Computed values

Cl1 Cs1 (Pm-3m, No. 221), (110) facet, 16.8 Å film / GGA-PBE / CBM depth below vacuum: 0.86 eV
GeSiO4 (Cmmm), (100) surface, 12.3 Å film / WC / CBM depth below vacuum: 5.64 eV
Al1 In3 Se4 (P1, No. 1), free-standing 2D crystal, 4 layers / LDA (remark: doubtful) / CBM depth below vacuum: 4.24 eV
Cu1 Rb1 Te1 (P4/nmm, No. 129), (100) facet, 4.7 Å film / GGA-PBE / CBM depth below vacuum: 1.89 eV
Ge3 N4, film, in (0001) orientation,, about 8 Å thick, with Sb for the outermost N / HSE06@PBE / CBM depth below vacuum: 4.35 eV
Cd2 Hg2 Se1 Te3 (R3m, No. 160), (11-20) facet, 4.6 Å film / GGA-PBE / CBM depth below vacuum: 3.82 eV
Mg2 S3 Se3 Sn1 Zn3 (P31m, No. 157), (10-10) facet, 12.1 Å film / LDA / CBM depth below vacuum: 3.70 eV
As4 Ga3 In2 P1 (R3m, No. 160), (11-20) facet, 4.1 Å film / HSE06+D3(BJ) / CBM depth below vacuum: 3.35 eV
hexagonal-diamond Ge (P63/mmc, No. 194), (11-20) facet, 6.0 Å film, hydrogen-capped / r²SCAN / CBM depth below vacuum: 2.90 eV
Al2 As5 Ga3 (R3m, No. 160), (11-20) facet, 8.1 Å film / PBE+D3(BJ) / CBM depth below vacuum: 3.87 eV
InGaAl2N4 (Cm), (010) surface, 4.9 Å film / GGA-PBE / CBM depth below vacuum: 4.31 eV
Hf1 Se6 Zr2 (P-31m, No. 162), free-standing 2D crystal, 2 layers / PBE+D3(BJ) / CBM depth below vacuum: 5.17 eV
orthorhombic LiInSe2, (010) facet, 8.6 Å film / PBEsol+D3 / CBM depth below vacuum: 4.33 eV
tetragonal YOF (P4/nmm, No. 129), (100) facet, 9.5 Å film / revTPSS / CBM depth below vacuum: 1.00 eV
La1 Na1 O6 Ti2 (I-42m, No. 121), (100) facet, 10.9 Å film / PBEsol+U / CBM depth below vacuum: 3.35 eV
orthorhombic tridymite (SiO2) (C2221, No. 20), (110) facet, 13.2 Å film / PBE+D3 / CBM depth below vacuum: 5.01 eV [expt.: SiO2 (amorphous): electron affinity = 0.9 eV (300 K, approximate)]